DFT results

In-Ga-Zn oxide (amorphous, 4:2:3 metal atomic ratio), O atom (bonded to 2 In and 1 Ga; 2.87 Å from the defect) at an O vacancy (charge +2; the missing O was bonded to 2 In and 2 Zn; nearest metals In at 2.2 Å, Zn at 2.3 Å, Zn at 2.4 Å, In at 2.5 Å and In at 3.4 Å); LAK on r²SCAN geometries (remark: such values missed their lab check; a learned potential made the glass); ¹⁷O quadrupole coupling C_Q (eQV_zz/h) 5.13 MHz